First-principles data

S-site P (P_S) (site 2 of 2) in SeS [P2_12_12_1] (1 in 16) was studied in rVV10, where its calculated largest energy gap near the Fermi level equals 0.765 eV and its calculated E_LUMO − E_HOMO equals 0.025 eV.
A neutral vacant Se site (Va_Se) (next to 4 Hg) in Hg3Zn3S4Se2 [Cm] (36-atom cell) was studied in hybrid DFT (HSE06), where its calculated largest energy gap near the Fermi level equals 2.042 eV and its calculated E_LUMO − E_HOMO equals 2.042 eV.
Te-site Se (Se_Te) (next to 3 Hg and 1 Zn) in HgZnTe2 [Pmn2_1] (1 in 16) was studied in PBE0+SOC, where its calculated largest energy gap near the Fermi level equals 1.179 eV and its calculated E_LUMO − E_HOMO equals 1.179 eV.
Within DD-PBE0, Ga-site Zn (Zn_Ga) in TlGaF6 [R-3] (1 in 4) (remark: doubtful: the run may have ended in a false, metastable or unconverged electronic or spin state) is found to have a calculated largest energy gap near the Fermi level of 4.433 eV, a calculated E_LUMO − E_HOMO of 0.000 eV and a maximum atom-resolved spin moment of 0.182 μ_B.
A neutral vacant O site (Va_O) (site 4 of 4) in Mg4SnSiO8 [P3m1] (42-atom cell) was studied in evGW@r2SCAN, where its calculated largest energy gap near the Fermi level equals 5.413 eV and its calculated E_LUMO − E_HOMO equals 5.413 eV.
N substituting for O (next to 1 Cd and 3 Zn) in Mg2CdZnO4 [P3m1] (1 in 16) was studied in hybrid DFT (HSE06), where its calculated largest energy gap near the Fermi level equals 2.170 eV and its calculated E_LUMO − E_HOMO equals 0.000 eV.
Within DD-r2SCANH, CuPN2 [I-42d] is found to have a calculated largest energy gap near the Fermi level of 3.607 eV and a calculated E_LUMO − E_HOMO of 3.607 eV.
Within MN15, neutral antisite Pb on the Cr sublattice (Pb_Cr) in K2PbCr2O8 [R-3m] (26-atom cell) (remark: doubtful: the cell's symmetry or starting geometry may have kept it from a lower structure) is found to have a calculated largest energy gap near the Fermi level of 1.971 eV and a calculated E_LUMO − E_HOMO of 1.971 eV.